Simulation summary

rhombohedral Sc₇Cl₁₂ (space group R3) by r2SCAN => DOS effective mass md* of the conduction band 7.5 m₀, Nc at 300 K 5.1e+20 cm⁻³, separation between the lowest conduction band and the next one of the same spin 0.01 eV, mh 34 m₀, density of states effective mass of holes 9.8 m₀, effective valence band density of states (300 K) 7.7e+20 cm⁻³
rhombohedral Cs₂CeTe₃O₁₂ (space group R3̄m) by r2SCAN => DOS effective mass md* of the conduction band 1.7 m₀, Nc at 300 K 5.7e+19 cm⁻³, energy separation between the two lowest conduction bands 0.16 eV, mh 2.3 m₀, density of states effective mass of holes 6.2 m₀, effective valence band density of states (300 K) 3.8e+20 cm⁻³